Calculated properties

Task: estimate the PBE result for cubic Laves phase NpFe2.
Answer: density 13.35 g/cm³, energy above competing phases 8 meV/atom, cohesive energy 4.99 eV/atom and states at Fermi level 2.44 per eV per atom

Q: What does PBE give for Cu3B4S8 (P-4, No. 81)?
A: The density is 3.66 g/cm³, the energy above competing phases is 23 meV/atom, the cohesive energy is 4.34 eV/atom and the states at Fermi level is 0.46 per eV per atom.

Task: estimate the r2SCAN result for LuIrGa2 (Cmcm, No. 63).
Answer: density 11.99 g/cm³, energy above competing phases 17 meV/atom, cohesive energy 5.09 eV/atom and states at Fermi level 0.52 per eV per atom

Q: What does r2SCAN give for Ba2ZnN2 (I4/mmm)?
A: The density is 5.43 g/cm³, the energy above competing phases is -71 meV/atom and the cohesive energy is 3.64 eV/atom.

Q: What does r2SCAN give for NaSi (C2/c, No. 15)?
A: The density is 1.79 g/cm³, the energy above competing phases is -62 meV/atom and the cohesive energy is 2.94 eV/atom.

Q: What does r²SCAN+rVV10 give for PbCdF6 (R-3, No. 148)?
A: The density is 7.60 g/cm³, the energy above competing phases is 107 meV/atom and the cohesive energy is 3.38 eV/atom.

Q: What does r2SCAN give for ScPtGe (Pnma)?
A: The density is 9.97 g/cm³, the energy above competing phases is -98 meV/atom, the cohesive energy is 5.68 eV/atom and the states at Fermi level is 0.37 per eV per atom.

Q: What does r²SCAN+rVV10 give for NaTcCl6 (R-3, No. 148)?
A: The density is 2.93 g/cm³, the cohesive energy is 3.14 eV/atom and the states at Fermi level is 0.423 per eV per atom.

Q: What does r²SCAN+rVV10 give for IrTeCl (P2/m, No. 10)?
A: The density is 8.39 g/cm³, the cohesive energy is 3.97 eV/atom and the states at Fermi level is 0.286 per eV per atom.

Q: What does PBE give for HfGeO4 (I41/amd)?
A: The density is 7.30 g/cm³, the energy above competing phases is 2 meV/atom and the cohesive energy is 6.31 eV/atom.

Q: What does r²SCAN+rVV10 give for YbCrSb (P4/nmm, No. 129)?
A: The density is 8.25 g/cm³, the energy above competing phases is 76 meV/atom, the cohesive energy is 3.62 eV/atom and the states at Fermi level is 0.42 per eV per atom.

In experiments on SnS (Pnma), the cohesive energy is 682 kJ/mol (heats of formation). In experiments on SnS (herzenbergite, Pnma), the density is 5.22 g/cm³.
Task: estimate the r²SCAN+rVV10 result for SnS (Pmn21, No. 31).
Answer: density 4.71 g/cm³, energy above competing phases 53 meV/atom and cohesive energy 3.74 eV/atom

Q: What does r2SCAN give for Li10Cu2BN5 (P-3m1, No. 164)?
A: The density is 2.30 g/cm³, the energy above competing phases is 61 meV/atom and the cohesive energy is 3.51 eV/atom.

Task: estimate the r²SCAN+U result for ordered pyrochlore La3Co2Sb3O14.
Answer: density 6.46 g/cm³ and energy above competing phases -9 meV/atom

In the lab, MnFe2O4 (spinel, Fd-3m) shows a density of 5 g/cm³ (293 K).
Q: What does r²SCAN+U give for MnFe2O4 (I-42m, No. 121)?
A: The density is 3.95 g/cm³.

Task: estimate the r²SCAN+U result for RbMnClF3 (P-62m, No. 189).
Answer: density 3.16 g/cm³ and energy above competing phases 86 meV/atom

Task: estimate the r²SCAN+rVV10 result for ReO3Cl (Pmn21, No. 31).
Answer: density 4.79 g/cm³, energy above competing phases 28 meV/atom and cohesive energy 5.01 eV/atom

Task: estimate the r2SCAN result for Y2CoCrO6 (P21/c).
Answer: density 6.03 g/cm³, energy above competing phases -1 meV/atom and cohesive energy 6.26 eV/atom

Task: estimate the PBE+U result for FeAlRh2O6 (P-6m2, No. 187).
Answer: density 6.00 g/cm³

Q: What does PBE give for orthorhombic LaVO3?
A: The density is 6.51 g/cm³, the energy above competing phases is -18 meV/atom, the cohesive energy is 6.71 eV/atom and the states at Fermi level is 0.45 per eV per atom.

Experimentally, LaAs (Fm-3m) has a cohesive energy of 1039 kJ/mol (heats of formation).
Q: What does r2SCAN give for B1 LaAs?
A: The density is 5.96 g/cm³, the energy above competing phases is -270 meV/atom, the cohesive energy is 5.24 eV/atom and the states at Fermi level is 0.00 per eV per atom.

Q: What does optB86b-vdW give for Pt2Te3 (Pmmn, No. 59)?
A: The density is 9.03 g/cm³, the energy above competing phases is 237 meV/atom and the states at Fermi level is 0.27 per eV per atom.

Task: estimate the r²SCAN+rVV10 result for HfPtGe (Pnma, No. 62).
Answer: density 14.86 g/cm³, energy above competing phases 77 meV/atom, cohesive energy 6.60 eV/atom and states at Fermi level 0.051 per eV per atom

Task: estimate the r²SCAN+U result for CsK2FeF6 (F-43m, No. 216).
Answer: density 3.56 g/cm³ and energy above competing phases 21 meV/atom

Task: estimate the r2SCAN result for ArCsZnCl3 (P-1, No. 2).
Answer: density 2.95 g/cm³, energy above competing phases 30 meV/atom and cohesive energy 2.47 eV/atom

Q: What does PBE give for CaLa2Co6 (I41/amd, No. 141)?
A: The density is 7.66 g/cm³, the energy above competing phases is 80 meV/atom, the cohesive energy is 4.48 eV/atom and the states at Fermi level is 1.31 per eV per atom.

In experiments on KBC4N4 (I41/a), the density is 1.479 g/cm³ (tetragonal, calculated from X-ray cell).
Q: What does r2SCAN give for KBC4N4 (I41/a, No. 88)?
A: The density is 1.48 g/cm³, the energy above competing phases is 403 meV/atom and the cohesive energy is 5.69 eV/atom.

In the lab, LiMnO2 (orthorhombic, Pmmn) shows a density of 4.2 g/cm³.
Q: What does r2SCAN give for LiMnO2 (P21/c, No. 14)?
A: The density is 4.29 g/cm³ and the cohesive energy is 4.79 eV/atom.

Measurements on Fe2O3 (haematite, R-3c) find a density of 5.2 g/cm³.
Q: What does r2SCAN give for Fe2O3 (Cm, No. 8)?
A: The density is 4.83 g/cm³.

Task: estimate the r2SCAN result for LiAsO2 (Pca21, No. 29).
Answer: density 3.45 g/cm³, energy above competing phases 34 meV/atom and cohesive energy 4.24 eV/atom

Task: estimate the r2SCAN result for LuBiF6 (Cmme, No. 67).
Answer: density 7.49 g/cm³ and cohesive energy 4.94 eV/atom

Q: What does PBE give for NaFeO3 (Fd-3m, No. 227)?
A: The density is 3.67 g/cm³, the energy above competing phases is 120 meV/atom, the cohesive energy is 4.30 eV/atom and the states at Fermi level is 0.08 per eV per atom.